Simulation summary

- Al3 Ga1 Lu1 Ti2 [Fmm2]: LDA (remark: doubtful: it includes the strain energy of another functional's geometry) ΔH_mix relative to LuTi2Ga4 (I4/mmm) and LuTi2Al4 (I4/mmm) -4.314 meV/atom